First-principles data

Q: What does PBEsol on HSE06 geometries give for osmium at the gallium position (Os_Ga) in alpha-GaN (charge +2, spin 1/2, about Cs symmetry, nucleus: Ga with 4 N at 1.93 to 2.03 Å, 3.27 Å from the atom with the most spin, mean of 2 alike)?
A: The e²qQ/h for ⁶⁹Ga is 24.1 MHz and the N↑ − N↓ in the atom's Voronoi cell is 0.009 electrons.

Q: What does r2SCAN on HSE06 geometries give for the complex formed by silicon at the zirconium position and gallium at the zirconium position (Si_Zr–Ga_Zr) in monoclinic ZrO2 (charge 0, spin 1/2, about C1 symmetry, nucleus: Ga with 6 O at 1.92 to 2.10 Å, part of the defect, 4.93 Å from the atom with the most spin) (remark: a lower, rearranged state exists)?
A: The e²qQ/h for ⁶⁹Ga is 20.1 MHz and the N↑ − N↓ in the atom's Voronoi cell is 0.000 electrons.

Task: estimate the r2SCAN on HSE06 geometries result for the complex formed by silicon at the aluminum position and gallium at the aluminum position (Si_Al–Ga_Al) in alpha-Al2O3 (charge 0, spin 1/2, about C3 symmetry, nucleus: Ga with 3 O at 1.96 Å, part of the defect and with the most spin) (remark: this charge is never the stable one).
Answer: e²qQ/h for ⁶⁹Ga 34.4 MHz and N↑ − N↓ in the atom's Voronoi cell 0.440 electrons

Q: What does r2SCAN on HSE06 geometries give for Be on Ga's site next to Sn on Ga's site in β-Ga2O3 in C2/m (charge +1, spin 1/2, on the Ga site with 4 O at a mean 1.84 Å and the Ga site with 6 O at a mean 2.00 Å, about Cs symmetry, nucleus: Ga with 6 O at 1.94 to 2.09 Å, 4.18 Å from the atom with the most spin, mean of 2 alike)?
A: The e²qQ/h for ⁶⁹Ga is 9.38 MHz and the N↑ − N↓ in the atom's Voronoi cell is 0.000 electrons.

Q: What does PBEsol on HSE06 geometries give for the complex formed by sodium at the magnesium position and gallium at the magnesium position (Na_Mg–Ga_Mg) in MgO (magnesium oxide) in Fm-3m (charge -1, spin 1/2, about C2v symmetry, nucleus: Ga with 6 O at 2.08 to 2.29 Å, part of the defect and with the most spin) (remark: this charge is never the stable one; the sign means little, as η is near 1)?
A: The e²qQ/h for ⁶⁹Ga is 3.94 MHz.